optPBE-vdW run on Ag2YSr2 (P4/mbm, no. 127), Cd-for-Ag substitution (Cd_Ag), 1 out of 12 (remark: doubtful: it includes the strain energy of another functional's geometry) finished: substitution energy = 0.11 eV
DFT-PBEsol run on Ta3HfC4 (Cmmm, no. 65), neutral vacancy on the C sublattice (V_C) (next to 1 Hf and 5 Ta), 32 atoms per supercell finished: density of states within about 0.4 eV of the Fermi level = 0.279 states/eV per atom
DFT (LDA) run on (100) Sn2Co surface (I4/mcm, no. 140), 9.4 Å thick film finished: calculated band gap = 0.00 eV
DFT-HSE06 run on Nb3Si2 (P4/mbm, no. 127), As-for-Si substitution (As_Si), 1 out of 12 finished: density of states within about 0.4 eV of the Fermi level = 0.457 states/eV per atom
HSE06+D3 run on AsS2 (C2, no. 5), ultrathin sheet, thickness 1 layer finished: mean distance to the nearest neighbour = 2.173 Å, height between the outermost atoms = 2.719 Å, lattice constant a = 4.289 Å, lattice constant b = 14.04 Å
DFT-PBEsol run on CuBa2O3 (Immm, no. 71), Y-for-Ba substitution (Y_Ba), 1 out of 10 (remark: doubtful: the average over energy may be far from the value at the Fermi level itself, and can even change the other way) finished: density of states within about 0.4 eV of the Fermi level = 0.179 states/eV per atom
PET-OMAD-S (machine-learned potential) run on Ta4Mg5 (I4/mmm, no. 139) finished: formation energy = 0.23 eV per atom
DFT-r2SCAN run on alpha-V2Zn3O8, Ag-for-Zn substitution (Ag_Zn) (site 2 of 2), 1 out of 6 finished: substitution energy = 3.73 eV
optB88-vdW run on SrTe3 (P-421m, no. 113), Br-for-Te substitution (Br_Te) (4-fold site), 1 out of 24 finished: calculated widest gap near the Fermi level = 0.534 eV, calculated gap between filled and empty levels = 0.000 eV
r2SCAN+rVV10 run on PtPd2Al (Fmmm), neutral Pt-on-Al antisite, 32-atom cell, from the pure elements finished: formation energy = 3.26 eV
DFT-r2SCAN run on La2AsSe (R-3m, no. 166), neutral La self-interstitial (La_i), 28-atom supercell, elemental reference states finished: formation energy = 4.60 eV
HISS run on CoAgCl3 (Cmc21, no. 36), ultrathin sheet, 2-layer-thick film (remark: not the ground state) finished: largest spin moment on one atom = 2.691 μB
DFT-HSE06 run on Ag10In3SnSb2 (Pm), neutral Sb vacancy (next to 5 Ag, 2 In and 2 Sn), 32-atom cell, from the pure elements (remark: doubtful: it includes the strain energy of another functional's geometry) finished: formation energy = 0.73 eV
optB88-vdW run on In4Au3Sb2 (Immm, no. 71) (remark: doubtful: it includes the strain energy of another functional's geometry) finished: formation energy = -0.05 eV per atom
HSE03 run on GaCuBr4 (I-4, no. 82), Te-for-Br substitution (Te_Br), 1 out of 20 (remark: doubtful: the result may have an error that comes from the set-up or the analysis) finished: largest spin moment on one atom = 0.370 μB
MACE-MPA-0 (machine-learned potential) run on Ti5Cr2C2N5 (R3m) finished: shear modulus (Hill average) = 149.7 GPa, Young's modulus (Hill average) = 373.3 GPa, elastic constant C11 = 446.6 GPa, elastic constant C12 = 146.9 GPa, elastic constant C13 = 155.4 GPa, elastic constant C33 = 406.0 GPa
DFT-HSE06 run on CaGeO3 perovskite (Pnma, no. 62), Y-for-Ca substitution (Y_Ca), 1 out of 8 finished: calculated widest gap near the Fermi level = 3.578 eV, calculated gap between filled and empty levels = 0.000 eV
MS0 run on GaPd2SrSi (P4/nmm, no. 129) finished: density of states within about 0.4 eV of the Fermi level = 0.527 states/eV per atom
DFT-HSE06 run on SnCa2S4 (Ama2, no. 40), neutral S self-interstitial (S_i), 28-atom supercell, elemental reference states finished: formation energy = 0.78 eV
r2SCAN+D3(BJ) run on Bi2Sb4SeTe8 (C2/m, no. 12), ultrathin sheet, 2-layer-thick film finished: ionization potential = 4.96 eV
rVV10 run on As2Te5 (C2/m), neutral Te interstitial, 35-atom cell finished: largest shift of a host atom = 0.628 Å
mBEEF run on ScY2Mg, thin (110)-oriented layer, slab thickness of about 7 Å finished: work function = 3.05 eV
DFT-PBEsol run on (11-20) Zr2SbP surface (P63/mmc, no. 194), 3.8 Å thick film finished: work function = 4.60 eV
DFT-r2SCAN run on Zn3HgTe4 (Pm, no. 6), neutral vacancy on the Zn sublattice (V_Zn) (site 2 of 3), 32 atoms per supercell finished: mean outward shift of the defect site's first shell of neighbours = -0.109 Å, largest shift of a host atom = 0.159 Å